Simulation summary

pair of neutral He and Hg atoms in vacuum, lowest electronic state found, classical scattering by the repulsive part of the potential, by centre-of-mass energy by scalar-relativistic Hartree-Fock (remark: not checked against measurements) => elastic momentum-transfer cross section Qm at 100 eV 1.87 Å², elastic momentum-transfer cross section Qm at 300 eV 0.960 Å², elastic momentum-transfer cross section Qm at 1000 eV 0.415 Å², elastic momentum-transfer cross section Qm at 3000 eV 0.165 Å²
isolated Kr⁰–Kr⁰ atom pair, lowest electronic state found, classical scattering by the repulsive part of the potential, by centre-of-mass energy by scalar-relativistic r2SCAN (remark: this method missed its lab check on noble gases' repulsion below 80 eV) => elastic momentum-transfer cross section Qm at 100 eV 5.17 Å², elastic momentum-transfer cross section Qm at 300 eV 2.96 Å², elastic momentum-transfer cross section Qm at 1000 eV 1.51 Å², elastic momentum-transfer cross section Qm at 3000 eV 0.789 Å²
an isolated pair of neutral Sc and Ta atoms, lowest electronic state found, classical scattering by the repulsive part of the potential, by centre-of-mass energy by scalar-relativistic LDA (remark: not checked against measurements) => elastic momentum-transfer cross section Qm at 100 eV 4.03 Å², elastic momentum-transfer cross section Qm at 300 eV 2.58 Å², elastic momentum-transfer cross section Qm at 1000 eV 1.45 Å², elastic momentum-transfer cross section Qm at 3000 eV 0.768 Å²
pair of neutral Ar and Ta atoms in vacuum, lowest electronic state found, classical scattering by the repulsive part of the potential, by centre-of-mass energy by scalar-relativistic r2SCAN (remark: not checked against measurements) => elastic momentum-transfer cross section Qm at 100 eV 4.30 Å², elastic momentum-transfer cross section Qm at 300 eV 2.61 Å², elastic momentum-transfer cross section Qm at 1000 eV 1.39 Å², elastic momentum-transfer cross section Qm at 3000 eV 0.718 Å²
an isolated pair of neutral Mg and Pt atoms, lowest electronic state found, classical scattering by the repulsive part of the potential, by centre-of-mass energy by scalar-relativistic CCSD(T) (remark: not checked against measurements; less sure, as one determinant describes the pair poorly) => elastic momentum-transfer cross section Qm at 100 eV 3.85 Å², elastic momentum-transfer cross section Qm at 300 eV 2.35 Å²
an isolated pair of neutral P and Hg atoms, lowest electronic state found, classical scattering by the repulsive part of the potential, by centre-of-mass energy by scalar-relativistic MP2 (remark: not checked against measurements) => elastic momentum-transfer cross section Qm at 100 eV 4.15 Å², elastic momentum-transfer cross section Qm at 300 eV 2.61 Å², elastic momentum-transfer cross section Qm at 1000 eV 1.40 Å²
pair of neutral Ar and Cd atoms in vacuum, lowest electronic state found, classical scattering by the repulsive part of the potential, by centre-of-mass energy by scalar-relativistic r2SCAN (remark: not checked against measurements; the basis may hold a barely bound electron too tightly) => elastic momentum-transfer cross section Qm at 3000 eV 0.657 Å²
an isolated pair of neutral Ga and Sn atoms, lowest electronic state found, classical scattering by the repulsive part of the potential, by centre-of-mass energy by scalar-relativistic MP2 (remark: not checked against measurements) => elastic momentum-transfer cross section Qm at 100 eV 4.45 Å², elastic momentum-transfer cross section Qm at 300 eV 2.89 Å²